Calculated properties

amorphous SiO2 surface bearing 4.1 OH per square nanometre, etch step (*O)3Si(OH) + HF(g) + HF(g) → (*O)2SiF(OH) + *OH + HF(g) (HF breaking the Si-O back bond, with a second HF as the proton's relay), at a site where one Si atom starts bonded to O at 1.59, O at 1.61, O at 1.64, O at 1.65 Å, 1.45 nm² cell / r2SCAN+rVV10 (remark: not checked against measurements; one patch of a glass that a learned potential made; one site of one small amorphous model; the surface is metastable, as it has a lower form) / combined adsorption energy of the two reactant molecules before reaction (negative = exothermic): -1.47 eV